Simulation summary

With DFT (PBE), we obtain for the (0 0 1) face of NbSeBr (F4̄3m) (10.3 Å film) (remark: doubtful: it includes the strain energy of another functional's geometry) a surface formation energy of 0.1 J/m².

Calculations on the (11-20) surface of AlGaMgO4 (R3m) (4.8 Å film) with PET-OMAD-S (machine-learned potential) yield a surface formation energy of 1.0 J/m².

With MACE-MPA-0 (machine-learned potential), we obtain for the (0 1 0) face of TaNbCN (Cm) (4.5 Å film) a surface formation energy of 2.4 J/m².

Calculations on the (1 1 0) face of IrRhAl₂ (P4/mmm) (6.3 Å film) with optB88-vdW (remark: doubtful: it includes the strain energy of another functional's geometry) yield a surface formation energy of 2.0 J/m².

Calculations on the (0 0 1) face of sylvite (potassium chloride) (15.6 Å film) with DFT (PBEsol) yield a surface formation energy of 0.1 J/m². As measured, it has a surface energy of 0.11 J/m² ((001) face, extrapolated to 0 K, cleavage or contact angle).

With rSCAN, we obtain for the (0 0 1) face of NaCl-type magnesium selenide (13.6 Å film) a surface formation energy of 0.4 J/m².

Calculations on the (0 1 0) face of GeSi₂N₄ (P2₁/m) (7.4 Å film) with LAK (remark: doubtful: it includes the strain energy of another functional's geometry) yield a surface formation energy of 2.7 J/m².

With PET-MAD-S 1.6 (machine-learned potential), we obtain for the (0 1 0) face of PtPdSi₂ (Pmc2₁) (18.0 Å film) a surface formation energy of 2.0 J/m².

Calculations on the (1 1 0) face of ordered Hf₀.₅Ti₀.₅GeSi (F222) (6.6 Å film) with AM05 (remark: doubtful: it includes the strain energy of another functional's geometry) yield a surface formation energy of 1.8 J/m².

With rigid-ion Morse (force field), we obtain for the (0 1 0) face of monoclinic zirconium dioxide (P2₁/c) (5.2 Å film) (remark: doubtful: the cell's symmetry or starting geometry may have kept it from a lower structure) a surface formation energy of 3.8 J/m². When ZrO2 (monoclinic, P21/c) is measured, the mean surface energy is 1.9 J/m² (surface enthalpy, derived from experimental data).

Calculations on the (112̄0) face of AuInTe₂ (R3m) (9.1 Å film) with DFT (PBEsol) yield a surface formation energy of 0.2 J/m².

With DFT (PBEsol), we obtain for the (101̄0) face of anti-CdI2-type dititanium oxide (P3̄m1) (12.8 Å film) a surface formation energy of 2.9 J/m².

With DFT (PBEsol), we obtain for the (10-10) surface of HfTiN2 (P-3m1) (10.5 Å film) a surface formation energy of 1.9 J/m².

With DFT-LDA, we obtain for the (11-20) surface of Zr2N2S (P63/mmc) (7.1 Å film) a surface formation energy of 1.8 J/m².

With DFT (PBE), we obtain for the (112̄0) face of AlV (P6̄m2) (5.5 Å film) (remark: doubtful: it includes the strain energy of another functional's geometry) a surface formation energy of 1.9 J/m².

With PET-MAD-S 1.6 (machine-learned potential), we obtain for the (1 0 0) face of Sc₅AlN₆ (C2/m) (6.6 Å film) a surface formation energy of 1.3 J/m².

With EAM (force field), we obtain for the (0 1 0) face of Pd₂Al (Pnma) (8.2 Å film) (remark: doubtful: this method may have relaxed the cell to another structure than the given one) a surface formation energy of 1.4 J/m².

With DFT (PBE), we obtain for the (112̄0) face of AlB₂P₂As (P3m1) (8.7 Å film) a surface formation energy of 0.8 J/m².

Calculations on the (0 1 0) face of TiSiN₂O (Cc) (5.8 Å film) with TPSS (remark: doubtful: it includes the strain energy of another functional's geometry) yield a surface formation energy of 1.5 J/m².

Calculations on the (0 1 0) face of ordered Sc₀.₇₅Al₀.₂₅N (P2₁/m) (6.2 Å film) with DFT (PBEsol) yield a surface formation energy of 2.6 J/m².

With PET-OMat-S (machine-learned potential), we obtain for the (010) surface of IrNiSi2 (Pmc21) (12.0 Å film) a surface formation energy of 2.6 J/m².

Calculations on the (112̄0) face of Cs₂HF (R3̄m) (8.8 Å film) with PET-MAD-S 1.6 (machine-learned potential) yield a surface formation energy of 0.2 J/m².

With SevenNet-l3i5 (machine-learned potential), we obtain for the (112̄0) face of HfZrCN (P3m1) (8.0 Å film) a surface formation energy of 2.3 J/m².

With DFT (PBEsol), we obtain for the (0 1 0) face of Hg₂ZnSTe₂ (Imm2) (4.4 Å film) a surface formation energy of 0.2 J/m².